{"formula": "RbGeIO6", "sg": "P312", "case": "600 K", "xc": "r2SCAN meta-GGA", "median heat-carrier speed in the most thermally conductive direction [km/s]": 2.2, "median phonon scattering time for heat-carrying modes in the direction of best heat conduction [ps]": 2.2}
{"formula": "BiSiTe3", "sg": "R-3", "case": "600 K", "xc": "r²SCAN+rVV10", "v_median of heat carriers along the axis of smallest κ [km/s]": 0.85, "median τ of heat-carrying phonons along the direction of lowest κ [ps]": 28}
{"formula": "Mn3SbTe3", "sg": "P63/m", "case": "at 300 K", "xc": "r²SCAN+rVV10", "median heat-carrier speed in the most thermally conductive direction [km/s]": 1.1, "median phonon scattering time for heat-carrying modes in the direction of best heat conduction [ps]": 9.0}
{"formula": "KPrO2 (potassium praseodymium oxide)", "sg": "R-3m", "case": "600 K", "xc": "r2SCAN meta-GGA", "v_median of heat carriers along the axis of smallest κ [km/s]": 2.1, "median τ of heat-carrying phonons along the direction of lowest κ [ps]": 6.1}
{"formula": "SrAc2H4S2", "sg": "I4/mmm", "case": "300 K", "xc": "r2SCAN meta-GGA", "v_median of heat carriers along the axis of smallest κ [km/s]": 1.7, "median τ of heat-carrying phonons along the direction of lowest κ [ps]": 54}
{"formula": "Tl2CdGeTe4", "sg": "I-42m", "case": "300 K", "xc": "r²SCAN+rVV10", "median heat-carrier speed in the most thermally conductive direction [km/s]": 0.99, "median phonon scattering time for heat-carrying modes in the direction of best heat conduction [ps]": 2.1}
{"formula": "BaSrZn2O2Te2", "sg": "P3m1", "case": "300 K", "xc": "r2SCAN meta-GGA", "v_median of heat carriers along the axis of smallest κ [km/s]": 1.5, "median τ of heat-carrying phonons along the direction of lowest κ [ps]": 18}
{"formula": "SrMo2O4(AsO4)2", "sg": "P21/c", "case": "600 K", "xc": "r2SCAN meta-GGA", "v_median of heat carriers along the axis of smallest κ [km/s]": 1.4, "median τ of heat-carrying phonons along the direction of lowest κ [ps]": 2.0}